compound & symmetry & case & functional & remark & result & lab value \\
\hline
LaN$_{2}$OTa(010) surface & Pbcm & 5.6 Å film & vdW-DF & - & electron affinity 2.04 eV & - \\
AgInO$_{8}$S$_{2}$ & C2/m & - & DFT-PBEsol & - & bulk modulus 37 GPa & - \\
Fe$_{4}$Ti$_{3}$V(110) surface & P4/mmm & 6.1 Å film & DFT (r2SCAN) & doubtful: it includes the strain energy of another functional's geometry & surface energy 2.48 J/m2 & - \\
rubidium hexafluororuthenate(V) & - & (11$\bar{2}$0)-cut slab, about 8 Å thick, with Br for the outermost F & HISS & - & largest spin moment on one atom 1.934 μB & - \\
C$_{2}$N$_{5}$V$_{2}$W$_{5}$ & P3m1 & - & AM05 & doubtful: it includes the strain energy of another functional's geometry & formation energy -0.52 eV/atom & - \\
InGa4AlSb6 & Pm & neutral Al-on-Sb antisite (site 5 of 6), 24-atom cell, from the pure elements & SCAN+rVV10 & doubtful: it includes the strain energy of another functional's geometry & formation energy 1.38 eV & - \\
BiCsNa$_{2}$ & Pmmn & - & hybrid DFT (HSE06) & - & theoretical widest gap near the Fermi level 0.481 eV; theoretical gap between filled and empty levels 0.481 eV & - \\
Ba$_{2}$SrZn & P4mm & - & DFT (r2SCAN) & - & volume 46.6 Å³/atom & - \\
Ba$_{2}$HfOS$_{3}$(010) surface & Immm & 7.5 Å film & hybrid DFT (HSE06) & - & ionization energy 4.37 eV & - \\
zinc metasilicate & Pnma & - & hybrid DFT (HSE06) & - & formation energy -2.14 eV/atom & ZnSiO3 (phase not stated): formation enthalpy = -1260 kJ/mol (298 K) \\
manganese(IV) chloride & C2/c & neutral native Cl interstitial (Cl$_{\mathrm{i}}$), 30-atom cell, Mn-rich & DFT (r2SCAN) & doubtful: it includes the strain energy of another functional's geometry & formation energy 2.34 eV & - \\
YRuIrSi2 & I-4m2 & neutral Y vacancy, 25-atom cell, from the pure elements & MACE-MPA-0 (machine-learned potential) & - & formation energy 4.44 eV & - \\
Ti2In2N & R-3m & - & DFT (r2SCAN) & - & density of states within about 0.4 eV of the Fermi level 0.510 states/eV per atom & - \\
CNNb$_{2}$(110) surface & Cmc2$_{1}$ & 4.1 Å film & DFT (LDA) & - & density of states within about 0.2 eV of the Fermi level 0.698 states/eV per atom & - \\
HfMgPdZr & P4mm & - & BEEF-vdW & - & density of states within about 0.4 eV of the Fermi level 0.613 states/eV per atom & - \\
Fe$_{3}$LaTa$_{2}$(110) surface & P4/mmm & 4.3 Å film & DFT (r2SCAN) & doubtful: the cells may be in different spin or electronic states, so their differences needn't come from the stated change & mean distance to the nearest neighbour 2.523 Å; shortest distance between two atoms 2.368 Å & - \\
AgCu$_{2}$La$_{8}$(110) surface & C2/m & 14.8 Å film & DFT-PBEsol & - & surface energy 0.97 J/m2 & - \\
AlO$_{5}$Ti$_{2}$(001) surface & Cmcm & 19.3 Å film & DFT (LDA) & - & theoretical band gap 0.00 eV & - \\
BiPSr$_{2}$Zn(010) surface & P2$_{1}$/m & 4.5 Å film & r2SCAN+SOC & - & electron affinity 2.72 eV & - \\
N$_{2}$OZr$_{2}$(101) surface & I4/mmm & 7.5 Å film & HISS & - & theoretical smallest direct gap 4.395 eV & - \\
pilsenite (Bi$_{4}$Te$_{3}$) & - & (11$\bar{2}$0) face, 6.7 Å film & PET-OMAD-S+D3(BJ) (machine-learned potential) & - & surface energy 0.74 J/m2 & - \\
ZrAuGa & P63mc & - & PET-OMat-S (machine-learned potential) & - & elastic constant C44 62.93 GPa; Poisson's ratio (Hill average) 0.290; longitudinal speed of sound in a polycrystal 4.301 km/s; transverse speed of sound in a polycrystal 2.339 km/s; elastic Debye temperature 291.7 K & - \\
MoTa$_{3}$ & P2$_{1}$/m & - & DFT (r2SCAN) & - & shortest distance between two atoms 2.705 Å & - \\
Hf$_{3}$PdRu$_{2}$ & - & (101)-cut slab, about 12 Å thick ({310} on the underlying cubic axes) & DFT-PBEsol & - & lattice constant a 3.186 Å; lattice constant b 10.51 Å; mean distance to the nearest neighbour 2.689 Å; height between the outermost atoms 10.70 Å & - \\
AgCuLaY & - & (110)-cut slab, about 8 Å thick, with Cd for the outermost Ag & DFT-PBEsol & doubtful & density of states within about 0.2 eV of the Fermi level 1.026 states/eV per atom & - \\
Ga$_{3}$Rh$_{4}$Sc(10$\bar{1}$0) surface & R$\bar{3}$m & 6.2 Å film & DFT (r2SCAN) & - & work function 4.19 eV & - \\
HfSi$_{4}$Ti & Pmma & - & DFT (r2SCAN) & - & lattice constant a 3.609 Å; lattice constant b 3.591 Å; lattice constant c 14.05 Å & - \\
OZr$_{3}$ & P6$_{3}$22 & Zn incorporated on the Zr sublattice (Zn$_{\mathrm{Zr}}$), 1 in 18 & DFT-PBEsol & - & substitution energy 0.99 eV & - \\
Pt$_{4}$S$_{3}$Te$_{5}$ & P3m1 & neutral vacant S site (Va$_{\mathrm{S}}$) (site 2 of 3), 36-atom cell, from the pure elements & PET-OMat-S (machine-learned potential) & doubtful: it includes the strain energy of another functional's geometry & formation energy 1.07 eV & - \\
yttrium orthoniobate & I4$_{1}$/amd & - & LAK & - & hole mass (harmonic mean over directions) 1.576 m_e & - \\
NiSi$_{2}$Y$_{2}$ & C2/m & - & SevenNet-l3i5 (machine-learned potential) & - & formation energy -0.84 eV/atom & - \\
CuNi(001) surface & C2/m & 8.5 Å film & PET-OMat-S (machine-learned potential) & - & surface energy 1.96 J/m2 & - \\